First-principles data

Calculations on Ta2CN (space group P4/nmm, #129) (+2% biaxial strain in the (100) plane) with SevenNet-0 (machine-learned potential) yield an E_strain of 9.472 meV per atom and a mean biaxial stress (tension positive) of 6.521 GPa. With PET-OMAD-S (machine-learned potential), we obtain for ordered ZnSe0.75Te0.25 (space group Cm, #8) (+3% uniaxial strain along [010]) an E_strain of 4.756 meV per atom and a longitudinal stress in uniaxial tension (+) or compression (−) of 2.087 GPa. Calculations on Hf2TiSe4Te2 (space group P3m1, #156) (+2.4% biaxial strain in the (0001) plane) with r2SCAN+D3(BJ) yield an E_strain of 10.88 meV per atom and a mean biaxial stress (tension positive) of 2.733 GPa. With GGA-PBE, we obtain for In3AlP2Sb2 (space group R3m) (+0.5% uniaxial strain along [11-20]) an E_strain of 0.080 meV per atom and a longitudinal stress in uniaxial tension (+) or compression (−) of 0.236 GPa. Calculations on InNaO (space group P4/mmm, #123) (+0.75% biaxial strain in the (110) plane) with PET-MAD-S 1.6 (machine-learned potential) yield an E_strain of 1.013 meV per atom and a mean biaxial stress (tension positive) of 1.294 GPa. Calculations on Pt6GeSi2 (space group P-6) (+2% uniaxial strain along [0001]) with PET-OMat-S (machine-learned potential) yield an E_strain of 2.203 meV per atom and a longitudinal stress in uniaxial tension (+) or compression (−) of 2.250 GPa. Calculations on Ni2In-type MnCoGe (+0.8% biaxial strain in the (0001) plane) with SevenNet-l3i5 (machine-learned potential) yield an E_strain of 1.733 meV per atom and a mean biaxial stress (tension positive) of 2.749 GPa. Calculations on Hf2ZrC2N (space group P3m1, #156) (+1.2% biaxial strain in the (0001) plane) with PET-OMat-S (machine-learned potential) yield an E_strain of 5.543 meV per atom and a mean biaxial stress (tension positive) of 5.877 GPa. With MACE-MPA-0 (machine-learned potential), we obtain for FePtNi (space group P3m1) (-0.8% biaxial strain in the (11-20) plane) an E_strain of 1.784 meV per atom and a mean biaxial stress (tension positive) of -2.693 GPa. With MACE-MPA-0 (machine-learned potential), we obtain for MoIrCoNi (space group Pmmm, #47) (+1.5% shear strain between [100] and [001]) an E_strain of 1.163 meV per atom and a τ of 1.923 GPa. With GGA-PBE, we obtain for YScInN3 (space group I4mm, #107) (+1.5% biaxial strain in the (110) plane) an E_strain of 4.949 meV per atom and a mean biaxial stress (tension positive) of 3.954 GPa. Calculations on zinc tetraphosphide (space group P41212, #92) (-1.2% uniaxial strain along [100]) with MACE-MPA-0 (machine-learned potential) yield an E_strain of -0.609 meV per atom and a longitudinal stress in uniaxial tension (+) or compression (−) of -1.039 GPa. Calculations on Cd3F2Br2Cl2 (space group Fmmm, #69) (+2% uniaxial strain along [010], other dimensions held) with PET-OMAD-S+D3(BJ) (machine-learned potential) yield an E_strain of 1.797 meV per atom and a longitudinal stress in uniaxial tension (+) or compression (−) of 1.010 GPa. Calculations on ordered OsGe0.25Si0.75 (space group R3, #146) (-3% biaxial strain in the (11-20) plane) with GGA-PBEsol yield an E_strain of 34.13 meV per atom and a mean biaxial stress (tension positive) of -13.66 GPa. Calculations on Mo2S2SeTe (space group P3m1, #156) (-2% uniaxial strain along [11-20]) with PET-MAD-S 1.6+D3(BJ) (machine-learned potential) yield an E_strain of 4.333 meV per atom and a longitudinal stress in uniaxial tension (+) or compression (−) of -3.496 GPa. Calculations on ordered W0.25Mo0.75S2 (space group Imm2, #44) (-2.25% biaxial strain in the (010) plane) with PET-OMat-S+D3(BJ) (machine-learned potential) yield an E_strain of 14.80 meV per atom and a mean biaxial stress (tension positive) of -6.146 GPa.